cubic ZnSe (F-43m, No. 216), (111) cleavage, interlayer spacing 2.45 Å at the cut, Zn termination on one face and Se on the other by PBEsol on rescaled r2SCAN geometries (remark: not checked against measurements; may be of another magnetic state; may depend on the slab's thickness) => relaxed work of separation W_sep in the 1×1 surface cell (both surfaces combined) 2.36 J m⁻², rigid W_sep (both faces together, unrelaxed) 2.47 J m⁻²
VC (Fm-3m), cleavage on the (110) plane, with a stepped cut in a cell of 4.14 × 5.86 Å by r2SCAN+rVV10 on r2SCAN geometries (remark: not checked against measurements; r2SCAN probably overstates the clean faces' magnetism; the slab has begun to turn into another phase) => relaxed work of separation W_sep for the lowest-energy structure found with r2SCAN (both surfaces combined) 5.22 J m⁻²
tetragonal Ti2N (P4_2/mnm, No. 136), (100) cleavage, anti-rutile-type structure, cut between atomic planes 0.46 Å apart, with Ti outermost on both sides by r2SCAN+rVV10 on r2SCAN geometries (remark: not checked against measurements; r2SCAN probably overstates the clean faces' magnetism) => relaxed work of separation W_sep in the 1×1 surface cell (both surfaces combined) 6.35 J m⁻², rigid W_sep (both faces together, unrelaxed) 7.01 J m⁻², peak cohesive stress in unrelaxed cleavage, approximated by the stress at r2SCAN's peak-stress opening 38.7 GPa
cubic Ir (Fm-3m, No. 225), (110) cleavage, cleaved with a step, in-plane cell dimensions 2.72 × 7.69 Å by RPBE on rescaled r2SCAN geometries (remark: not checked against measurements; may be of another magnetic state) => relaxed work of separation W_sep for the lowest-energy structure found with r2SCAN (both surfaces combined) 5.16 J m⁻²
tetragonal TiAl (P4/mmm, No. 123), (110) cleavage, L10-ordered, one face Al-terminated and the other Ti-terminated, cut across a 1.41 Å interplanar gap by RPBE on rescaled r2SCAN geometries (remark: not checked against measurements; may be of another magnetic state) => relaxed work of separation W_sep in the 1×1 surface cell (both surfaces combined) 3.73 J m⁻², rigid W_sep (both faces together, unrelaxed) 3.82 J m⁻², peak cohesive stress in unrelaxed cleavage, approximated by the stress at r2SCAN's peak-stress opening 20.6 GPa
tetragonal Pt2Si (I4/mmm, No. 139), (110) cleavage, interlayer spacing 1.39 Å at the cut, Pt termination on one face and Si on the other by r2SCAN+rVV10 on r2SCAN geometries (remark: not checked against measurements) => relaxed work of separation W_sep in the 1×1 surface cell (both surfaces combined) 4.76 J m⁻², rigid W_sep (both faces together, unrelaxed) 4.98 J m⁻², peak cohesive stress in unrelaxed cleavage, approximated by the stress at r2SCAN's peak-stress opening 33.0 GPa
tetragonal TiO2 (P4_2/mnm, No. 136), (101) cleavage, tetragonal rutile structure, split between adjacent oxygen planes spaced 0.97 Å apart by HSE06 on r2SCAN geometries (remark: not checked against measurements; may depend on the slab's thickness) => relaxed work of separation W_sep in the 1×1 surface cell (both surfaces combined) 2.28 J m⁻²
cubic CdTe (F-43m, No. 216), (100) cleavage, interlayer spacing 1.64 Å at the cut, Te termination on one face and Cd on the other by DFT-r2SCAN (remark: not checked against measurements; the clean faces are a reconstruction, which may need heat to form; may depend on the slab's thickness) => relaxed work of separation W_sep in the 1×1 surface cell (both surfaces combined) 2.07 J m⁻²
cubic Mo (Im-3m, No. 229), cleavage fracture on a (100) plane decorated with Ir_Mo substitutional defects, iridium sheet concentration 2.52/nm², equivalent to 1 in every 4 primitive planar cells, neutral supercell, split at an interlayer distance of 1.58 Å by RPBE on rescaled r2SCAN geometries (remark: not checked against measurements; may be of another magnetic state) => relaxed W_sep (total for the two surfaces) 5.35 J m⁻²
AlN (P63mc), cleavage on the (11-22) plane, wurtzite structure, a corrugated cut whose sides interlock by 0.31 Å, with Al outermost on one side and N on the other by PBEsol on rescaled r2SCAN geometries (remark: not checked against measurements; may depend on the slab's thickness) => relaxed work of separation W_sep in the 1×1 surface cell (both surfaces combined) 7.27 J m⁻²
hexagonal Ru (P6_3/mmc, No. 194), cleavage fracture on a (0001) plane decorated with Ir_Ru substitutional defects, iridium sheet concentration 3.95/nm², equivalent to 1 in every 4 primitive planar cells, neutral supercell, split at an interlayer distance of 2.13 Å by DFT-r2SCAN (remark: not checked against measurements) => relaxed W_sep (total for the two surfaces) 5.61 J m⁻²
NiGa (Pm-3m), cleavage on the (100) plane, with a stepped cut in a cell of 4.07 × 4.07 Å by PBEsol on rescaled r2SCAN geometries (remark: not checked against measurements; may be of another magnetic state) => relaxed work of separation W_sep for the lowest-energy structure found with r2SCAN (both surfaces combined) 3.78 J m⁻²
cubic RuTi (Pm-3m, No. 221), (100) cleavage, cleaved with a step, in-plane cell dimensions 3.07 × 6.13 Å by PBEsol on rescaled r2SCAN geometries (remark: not checked against measurements; may be of another magnetic state) => relaxed work of separation W_sep for the lowest-energy structure found with r2SCAN (both surfaces combined) 6.31 J m⁻²
cubic SrO (Fm-3m, No. 225), (210) cleavage, cleaved with a step, in-plane cell dimensions 5.16 × 11.54 Å by HSE06 on r2SCAN geometries (remark: not checked against measurements; may depend on the slab's thickness) => relaxed work of separation W_sep for the lowest-energy structure found with r2SCAN (both surfaces combined) 1.59 J m⁻²